According to r2SCAN+rVV10, Bi3AcK3CsS8 (R-3m) has a bulk modulus of 42 GPa. According to DFT (r2SCAN), FeYB4 (Pbam) has a bulk modulus of 195 GPa. According to DFT (r2SCAN), Re2Pt2N (P63/mmc) has a bulk modulus of 337 GPa. At the r2SCAN+rVV10 level, Ir2HgS4 (Fd-3m) shows a bulk modulus of 123 GPa.